Simulation summary

Crystal, Case, Method, Remark, ΔE_seg of the lowest-energy segregation site vs. the most stable bulk Cu site (negative = favourable) [eV]
titanium at a Σ5 (001) twist grain boundary in face-centered cubic copper, 1.56 at/nm² of solute, RPBE, the same calculation in r2SCAN missed its lab check, -0.22